At the r2SCAN, of the electrons alone, at long wavelengths level, NaMgPO4 (space group I-4) shows an index of refraction of 1.474 and a Δn of 0.005.
At the r2SCAN, for one domain at 0 K level, Li2BaGeSe4 (space group I-42m) shows an abs(d33) of 0.0 pC/N.
According to r2SCAN+rVV10, KAsF6 (space group R3m) has a static dielectric constant κ of 3.7.
According to r²SCAN, LiMg3S3Cl (space group P4/mmm) has a D_calc of 2.51 g cm⁻³ and a signed distance to the hull of all other phases (positive above) of 23 meV atom⁻¹.